DFT results

Calculations on orthorhombic O₄SnW in Pnna (biaxially strained by +2.25% in the (100) plane) with r2SCAN meta-GGA yield a lowest zone-center optical phonon frequency (negative if imaginary) of -49.10 cm-1.

With MACE-MPA-0 (machine-learned potential), we obtain for triclinic As₂BaCa₈P₄ in P1 a bulk modulus B of 40 GPa.

Calculations on BaVNiP2 in I-4m2 (+0.8% biaxial strain in the (110) plane) with PBEsol+DMFT yield a largest paramagnetic-state d-shell local moment at long times of 0.763 Bohr magnetons, a largest equal-time local magnetic moment of any d shell of 1.992 Bohr magnetons and a quasiparticle mass enhancement factor m*/m_b of 1.702.

Calculations on tetragonal ordered Ca₀.₂₅Sr₀.₇₅S in P4/mmm (biaxially strained by +1.5% in the (100) plane) with GGA-PBEsol yield a lowest zone-center optical phonon frequency (negative if imaginary) of 61.84 cm-1, a mean high-frequency relative permittivity of 4.889 and a n_∞ (orientational average) of 2.211.